DFT results

monoclinic W2Ti4Ge3C3 (No. 15) by r²SCAN -> formation energy from the elements -0.6 eV per atom